an O vacancy with added F near the interface of orthorhombic Hf0.5Zr0.5O2(100) on amorphous SiO2, 5.7 Å into the amorphous SiO2 from interface 1 by TASK (remark: one site in one model; the same calculation in HSE06 missed its lab check) => defect charge transition energy (+1/0) above the valence band edge of orthorhombic Hf0.5Zr0.5O2 3.07 eV